Simulation summary

- Ba₃MgAg₂ (No. 123), Cu_{Ag}, 1/8 substitution: PBEsol DOS within ~0.4 eV of E_F 0.880 states/eV per atom